{"compound": "Ba2Zn2GeSn", "space_group": "P-6m2", "method": "HISS", "calculated bandgap energy [eV]": 0.00}
{"compound": "MgPt₃O₆", "space_group": "Cmmm", "method": "MN15", "calculated bandgap energy [eV]": 3.32}
{"compound": "InGa2AlP4", "space_group": "P-42m", "system": "-0.5% biaxial strain in the (001) plane", "method": "HSE06", "calculated bandgap energy [eV]": 2.32}
{"compound": "Ge₂Bi₂S₅", "space_group": "P3̄m1", "method": "r²SCAN", "calculated bandgap energy [eV]": 0.74}